Crystal	Symmetry	Theory	Formation energy [eV per atom]
SrCa(CO3)2	Pmc21	r2SCAN+rVV10	-2.49
Ga6Si5	#167	r2SCAN	0.15